Calculated properties

DFT-r2SCAN predicts that Zr substituting for Hf (site 1 of 2) in Hf2InC [R3m] (1 in 14) has a ΔE_sub of -0.02 eV.

MACE-MPA-0+D3(BJ) (machine-learned potential) predicts that Sn_Si in AlCNSi [P3m1, trigonal] (1 in every 18 substituted) has a ΔE_sub of 3.51 eV.

r²SCAN+rVV10 predicts that Ga_Ge in alpha-cristobalite GeO2 [P41212, tetragonal] (1 in every 8 substituted) (remark: doubtful: it includes the strain energy of another functional's geometry) has a ΔE_sub of 2.35 eV.

MACE-MPA-0 (machine-learned potential) predicts that B_C in C2LiO6Sc [R-3, rhombohedral] (1 in every 8 substituted) has a ΔE_sub of -1.82 eV.

optB86b-vdW gives Ge_Al in AlPt7 [Fm-3m, cubic] (1 in every 4 substituted) (remark: doubtful: it includes the strain energy of another functional's geometry) a ΔE_sub of 1.41 eV.

r²SCAN+rVV10 gives Co_Ni (site 3 of 3) in GeMn2Ni5 [Pbam, orthorhombic] (1 in every 20 substituted) (remark: doubtful: it includes the strain energy of another functional's geometry) a ΔE_sub of 0.32 eV.

DFT-HSE06 gives Se_Bi in rhombohedral Bi2Te3 (1 in every 14 substituted) (remark: doubtful: it includes the strain energy of another functional's geometry) a ΔE_sub of 2.02 eV.

DFT-PBEsol predicts that Ge_P (site 2 of 4) in Al7As4InP4 [Pm, monoclinic] (1 in every 16 substituted) has a ΔE_sub of 2.16 eV.

DFT-HSE06 gives Cd_Au (site 1 of 2) in Au4InSb [P2/c, monoclinic] (1 in every 16 substituted) (remark: doubtful: it includes the strain energy of another functional's geometry) a ΔE_sub of -0.16 eV.

DFT-r2SCAN predicts that Cd_Ge in orthorhombic Cu2GeSe3 [Imm2, orthorhombic] (1 in every 5 substituted) has a ΔE_sub of -0.63 eV.

DFT-PBEsol gives Ga_Ge (site 2 of 3) in Ge4NiPt3Y2 [C222, orthorhombic] (1 in every 12 substituted) a ΔE_sub of -0.34 eV.

SCAN+rVV10 predicts that Ge substituting for Sn (6-fold site) in CaSn2O4 [Imma] (1 in 8) (remark: doubtful: it includes the strain energy of another functional's geometry) has a ΔE_sub of 0.06 eV.

r²SCAN+SOC predicts that Zr_La in LaO3Y [P-6m2, hexagonal] (1 in every 6 substituted) has a ΔE_sub of 0.51 eV.

DFT-PBEsol gives Au_Si (site 3 of 3) in beta′-Mg9Si5 (1 in every 10 substituted) a ΔE_sub of -0.70 eV.

DFT-HSE06 gives Rh_Mo in Ir3Mo [P63/mmc, hexagonal] (1 in every 6 substituted) a ΔE_sub of 1.91 eV.

DFT-PBEsol predicts that Sn_Al in AlC2Ta2Ti [P63/mmc, hexagonal] (1 in every 8 substituted) has a ΔE_sub of 0.46 eV.